DFT results

Crystal; Symmetry; Theory; g(EF) [per eV per atom]
manganese aluminum (MnAl); P4/nmm; DFT-r2SCAN; 0.40
Ga1 Mg1 Sr1; P4/nmm; DFT-r2SCAN; 0.55